Calculated properties

[DD-RSH-CAM] rhombohedral TiBaO3 (R3m), interstitial Ag: nearest-neighbor Ag-O distance (charge state +3) = 1.95 Å, nearest-neighbor Ag-O distance (charge state +2) = 2.07 Å, nearest-neighbor Ag-O distance (charge state +1) = 2.11 Å